DFT results

trigonal NaPuVF$_{6}$ (space group P$\bar{3}$1c) by HSE06 -> theoretical VBM–CBM gap 2.7 eV
orthorhombic Na$_{2}$Fe(HPO$_{3}$)$_{2}$ (space group Pnma) by HSE06 -> theoretical VBM–CBM gap 4.1 eV
trigonal NiRhAsO$_{6}$ (space group P$\bar{3}$1c) by HSE06 -> theoretical VBM–CBM gap 0.1 eV
triclinic Fe(C$_{3}$H$_{6}$O)$_{2}$(SCN)$_{2}$ (space group P$\bar{1}$) by HSE06 -> theoretical VBM–CBM gap 2.9 eV
tetragonal Sr$_{2}$GeN$_{2}$ (space group P4$_{2}$/mbc) by HSE06 -> theoretical VBM–CBM gap 0.3 eV
Na2Sc2NpSe6 (space group C2/m) by HSE06 -> theoretical VBM–CBM gap 2.3 eV
rhombohedral AgInF$_{6}$ (space group R$\bar{3}$) by HSE06 -> theoretical VBM–CBM gap 2.9 eV
rhombohedral AcMg$_{3}$P$_{3}$ (space group R$\bar{3}$) by HSE06 -> theoretical VBM–CBM gap 2.0 eV
triclinic C$_{10}$H$_{15}$NO$_{2}$ (space group P$\bar{1}$) by HSE06 -> theoretical VBM–CBM gap 3.5 eV
orthorhombic CuScSnS$_{3}$ (space group Cmc2$_{1}$) by r2SCAN -> theoretical VBM–CBM gap 1.3 eV
orthorhombic Rb$_{5}$CrCl$_{8}$ (space group Cmmm) by HSE06 -> theoretical VBM–CBM gap 4.3 eV
triclinic Li$_{2}$PuMo$_{2}$O$_{10}$ (space group P$\bar{1}$) by HSE06 -> theoretical VBM–CBM gap 3.4 eV
orthorhombic CuHgSCl (space group Pbam) by HSE06 -> theoretical VBM–CBM gap 1.8 eV [measured: CuHgSCl (orthorhombic): band gap 1.52 eV (298 K)]
cubic Ca$_{3}$Co$_{4}$Ga$_{4}$ (space group I$\bar{4}$3m) by r2SCAN -> theoretical VBM–CBM gap 0.0 eV
La2AgZn3Ga4 (space group P-4m2) by r2SCAN -> theoretical VBM–CBM gap 0.0 eV
monoclinic Sr$_{5}$CaO$_{6}$ (space group C2/m) by HSE06 -> theoretical VBM–CBM gap 4.8 eV
tetragonal Ba$_{8}$Bi$_{4}$O$_{17}$ (space group I4mm) by HSE06 -> theoretical VBM–CBM gap 1.7 eV
orthorhombic Cu$_{2}$HgSiS$_{4}$ (space group Pmn2$_{1}$) by HSE06 -> theoretical VBM–CBM gap 1.6 eV
MnNb3O8 (space group Cm) by HSE06 -> theoretical VBM–CBM gap 0.7 eV
tetragonal Cs$_{3}$ZrOF$_{5}$ (space group I4mm) by HSE06 -> theoretical VBM–CBM gap 6.0 eV
TlSn2(PO4)3 (space group R-3c) by HSE06 -> theoretical VBM–CBM gap 5.0 eV
tetragonal NbTcO$_{4}$ (space group I4$_{1}$md) by HSE06 -> theoretical VBM–CBM gap 1.9 eV
rhombohedral RbLiB$_{2}$Cl$_{8}$ (space group R$\bar{3}$) by HSE06 -> theoretical VBM–CBM gap 7.6 eV
monoclinic Na$_{3}$WF$_{7}$ (space group Cm) by HSE06 -> theoretical VBM–CBM gap 3.8 eV
orthorhombic potassium strontium vanadate (KSrVO$_{4}$) (space group Pnma) by HSE06 -> theoretical VBM–CBM gap 5.5 eV
orthorhombic sodium pentafluorotellurate(IV) (NaTeF$_{5}$) (space group Pnma) by HSE06 -> theoretical VBM–CBM gap 6.9 eV
triclinic C$_{10}$H$_{15}$N$_{9}$Zn (space group P$\bar{1}$) by HSE06 -> theoretical VBM–CBM gap 3.2 eV
monoclinic Fe$_{3}$O$_{2}$F$_{4}$ (space group C2) by r²SCAN+U -> theoretical VBM–CBM gap 0.8 eV
PuTh2Na3N6 (space group C2/m) by HSE06 -> theoretical VBM–CBM gap 1.5 eV
AsHS2 (space group Pna21) by HSE06 -> theoretical VBM–CBM gap 3.4 eV
tetragonal MgZrPd$_{2}$Sb$_{2}$ (space group I$\bar{4}$2d) by HSE06 -> theoretical VBM–CBM gap 0.5 eV
monoclinic C$_{17}$H$_{17}$NO$_{3}$ (space group P2$_{1}$/m) by HSE06 -> theoretical VBM–CBM gap 2.9 eV